ScTi2Nb in P4/mmm by r²SCAN => magnitude of the Ti quadrupole coupling constant 8.07 MHz, highest zero-field quadrupole resonance frequency of the Ti nuclei 1.73 MHz, principal EFG component Vzz at the Nb site 5.08 ×10²¹ V/m², EFG asymmetry parameter η at the Nb site 0.00, magnitude of the Nb quadrupole coupling constant 39.3 MHz, highest zero-field quadrupole resonance frequency of the Nb nuclei 6.55 MHz
CuGeSe3 in P2_1/m by r2SCAN+rVV10 => magnitude of the Ge quadrupole coupling constant 7.87 MHz, highest zero-field quadrupole resonance frequency of the Ge nuclei 1.27 MHz
Gd3Au3Bi4 in I-43d by r2SCAN+rVV10 => magnitude of the Bi quadrupole coupling constant 441 MHz, highest zero-field quadrupole resonance frequency of the Bi nuclei 73.4 MHz
Rb2AgAlSb2 in Ibam by r2SCAN+rVV10 => magnitude of the Sb quadrupole coupling constant 48.5 MHz, highest zero-field quadrupole resonance frequency of the Sb nuclei 12.9 MHz
Bi6NbO12 in R-3 by r²SCAN => magnitude of the Nb quadrupole coupling constant 5.53 MHz, highest zero-field quadrupole resonance frequency of the Nb nuclei 0.921 MHz
LaCu2InO4 in P-3m1 by r²SCAN => magnitude of the Cu quadrupole coupling constant 48.4 MHz, highest zero-field quadrupole resonance frequency of the Cu nuclei 24.2 MHz, principal EFG component Vzz at the In site 12.4 ×10²¹ V/m², EFG asymmetry parameter η at the In site 0.00, magnitude of the In quadrupole coupling constant 232 MHz, highest zero-field quadrupole resonance frequency of the In nuclei 38.6 MHz
HfMnRh6 in P4/mmm by r²SCAN => magnitude of the Mn quadrupole coupling constant 2.62 MHz, highest zero-field quadrupole resonance frequency of the Mn nuclei 0.786 MHz
C24H19NO5S in P1 by r2SCAN+rVV10 => magnitude of the S quadrupole coupling constant 26.2 MHz, highest zero-field quadrupole resonance frequency of the S nuclei 13.4 MHz
strontium zinc oxide (SrZnO2) in P3_121 by r²SCAN => magnitude of the Zn quadrupole coupling constant 17.3 MHz, highest zero-field quadrupole resonance frequency of the Zn nuclei 4.97 MHz, principal EFG component Vzz at the O site 6.17 ×10²¹ V/m², EFG asymmetry parameter η at the O site 0.25, magnitude of the O quadrupole coupling constant 3.82 MHz, highest zero-field quadrupole resonance frequency of the O nuclei 1.13 MHz
Ca3Zr2NbN6 in C2/m by r²SCAN => magnitude of the Nb quadrupole coupling constant 2.29 MHz, highest zero-field quadrupole resonance frequency of the Nb nuclei 0.370 MHz
CaPdGa2Ge in Imm2 by r²SCAN => magnitude of the Pd quadrupole coupling constant 47.6 MHz, highest zero-field quadrupole resonance frequency of the Pd nuclei 14.2 MHz, principal EFG component Vzz at the Ge site -2.33 ×10²¹ V/m², EFG asymmetry parameter η at the Ge site 0.87, magnitude of the Ge quadrupole coupling constant 11.0 MHz, highest zero-field quadrupole resonance frequency of the Ge nuclei 1.72 MHz
KMnPuS3 in Cmcm by r2SCAN+rVV10 => magnitude of the Mn quadrupole coupling constant 28.4 MHz, highest zero-field quadrupole resonance frequency of the Mn nuclei 8.14 MHz